First-principles data

Within r2SCAN, a (100)-oriented surface of tetragonal FeCd4OSe4 (#82) (13.6 Å film) is found to have a surface formation energy of 0.65 J/m².
Within HSE03, a (11-20)-oriented surface of rhombohedral WTa2ZrC4 (#160) (6.3 Å film) (remark: doubtful: it includes the strain energy of another functional's geometry) is found to have a surface formation energy of 3.24 J/m².